DFT results

compound, case, functional, remark, result
reduced-density amorphous InGaZnO4 (ρ = 4.75 g cm⁻³), "O atom (bonded to 1 In, 1 Ga and 1 Zn; to 2 In, 1 Ga and 1 Zn without the defect; 3.76 Å from the defect) at an O vacancy (charge 0; the missing O was bonded to 3 In and 1 Ga; nearest metals In at 2.0 Å, Ga at 2.0 Å, In at 2.2 Å, In at 2.5 Å and Zn at 3.5 Å)", r²SCAN, such values missed their lab check; a learned potential made the glass, ¹⁷O NMR quadrupolar coupling parameter C_Q 4.42 MHz; quadrupolar asymmetry parameter ηQ 0.41
amorphous 3:1:2 indium-gallium-zinc oxide, "O atom (bonded to 3 In; 2.73 Å from the defect) at interstitial H (charge -1; as a hydroxyl; nearest metals Zn at 2.3 Å, In at 2.4 Å, In at 2.7 Å, In at 2.8 Å and In at 3.0 Å)", r²SCAN, "such values missed their lab check; a learned potential made the glass; metals trap two of the electrons, and in HSE06 such forms are almost never as stable as charge +1; includes a lasting rearrangement of the glass", ¹⁷O NMR quadrupolar coupling parameter C_Q 5.08 MHz; quadrupolar asymmetry parameter ηQ 0.47
amorphous oxide of Ga and Zn in the atomic ratio 2:1, "O atom (bonded to 2 Ga and 1 Zn; 2.58 Å from the defect) at an O vacancy holding one H (charge -1; as H on metal; the missing O was bonded to 3 Ga; nearest metals Ga at 1.4 Å, Ga at 1.6 Å, Ga at 2.2 Å, Ga at 3.4 Å and Zn at 3.4 Å)", HSE06 on r2SCAN geometries, "such values missed their lab check; a learned potential made the glass; metals trap two of the electrons, and in HSE06 such forms are almost never as stable as charge +1", ¹⁷O NMR quadrupolar coupling parameter C_Q 6.03 MHz
amorphous 1:1:2 indium-gallium-zinc oxide, "O atom (bonded to 2 In and 2 Zn; 3.83 Å from the defect) at an O vacancy (charge 0; the missing O was bonded to 1 In, 1 Ga and 2 Zn; nearest metals Zn at 1.6 Å, In at 1.9 Å, Zn at 2.3 Å, Ga at 2.5 Å and Zn at 3.2 Å)", r²SCAN, such values missed their lab check; a learned potential made the glass; it may ionize in a larger cell; includes a lasting rearrangement of the glass, ¹⁷O NMR quadrupolar coupling parameter C_Q -2.13 MHz; quadrupolar asymmetry parameter ηQ 0.77
amorphous 1:1:4 indium-gallium-zinc oxide, "O atom (neighbours Zn at 1.95 Å (which has 4 O), In at 2.11 Å (5 O), In at 2.18 Å (5 O), Zn at 2.21 Å (5 O); 2.82 Å from the defect) at an O vacancy (charge +2; the missing O was bonded to 1 In and 3 Zn; nearest metals Zn at 2.4 Å, Zn at 2.4 Å, Zn at 2.4 Å, In at 2.6 Å and Zn at 3.1 Å)", HSE06 on r2SCAN geometries, such values missed their lab check; a learned potential made the glass; includes a lasting rearrangement of the glass, ¹⁷O NMR quadrupolar coupling parameter C_Q -3.98 MHz; quadrupolar asymmetry parameter ηQ 0.34
amorphous 5:1:3 indium-gallium-zinc oxide, "O atom (bonded to 1 In, 1 Ga and 2 Zn at 1.93 to 2.11 Å), quenched structure 3, no defects", r²SCAN, such values missed their lab check; a learned potential made the glass, ¹⁷O NMR quadrupolar coupling parameter C_Q 3.23 MHz; quadrupolar asymmetry parameter ηQ 0.10
amorphous In2O3, "O atom (bonded to 4 In at 2.14 to 2.26 Å), defect-free, quenched sample 3", LAK on r2SCAN geometries, such values missed their lab check; a learned potential made the glass, ¹⁷O NMR quadrupolar coupling parameter C_Q -2.07 MHz
amorphous 2:1:3 indium-gallium-zinc oxide, "O atom (bonded to 2 In and 1 Zn at 1.96 to 2.21 Å), quenched structure 1, no defects", r2SCAN with semicore states, such values missed their lab check; a learned potential made the glass, ¹⁷O NMR quadrupolar coupling parameter C_Q 4.96 MHz